{"compound": "aqueous conversion of [Fe(C2H5O7P2)(H2O)4]⁻ (octahedral, quintet, ligand bound by 2 phosphoryl O, protonated at alcohol O and phosphoryl O) to [Fe(C2H5O7P2)(H2O)3]⁻ (trigonal bipyramidal, quintet, ligand bound by 2 phosphoryl O, protonated at alcohol O and phosphoryl O)", "system": "balanced by liquid water; ligand, in any protonation state: 1-hydroxyethane-1,1-diphosphonate", "method": "ωB97M-V/SMD//B3LYP-D4 with no outer waters", "remark": "not checked against measurements", "ΔG°(25 °C) [kJ/mol]": 18.8}
{"compound": "aqueous conversion of [GeF(OH)(H2O)2] (seesaw, singlet) to [GeF(OH)] (bent, singlet)", "system": "liquid water as the balancing species", "method": "ωB97M-V/SMD//B3LYP-D4 with no outer waters", "remark": "not checked against measurements", "ΔG°(25 °C) [kJ/mol]": -1.8}
{"compound": "aqueous conversion of [WCl(OH)5]²⁻ (octahedral, triplet) to [WOCl(OH)3]²⁻ (trigonal bipyramidal, singlet)", "system": "liquid water as the balancing species", "method": "ωB97M-V/SMD//B3LYP-D4 with no outer waters", "remark": "not checked against measurements", "ΔG°(25 °C) [kJ/mol]": 39.4}
{"compound": "aqueous conversion of [BaF(OH)(H2O)4] (roughly pentagonal pyramidal, singlet) to [BaF(OH)(H2O)3] (trigonal bipyramidal, singlet)", "system": "liquid water as the balancing species", "method": "LC-ωPBE-D3(BJ)/SMD//B3LYP-D4 with no outer waters", "remark": "not checked against measurements", "ΔG°(25 °C) [kJ/mol]": 2.7}